We ran PW91 on NiCoBaAs2 (space group I-4m2) (remark: doubtful) and found that its magnetic moment is 0.2 μ_B/atom.

We ran PBEsol on GaBSF4 (space group F-43m) (remark: doubtful) and found that its near-Fermi-level density of states (DOS, window half-width ≈ 0.2 eV) is 0.165 states/eV per atom.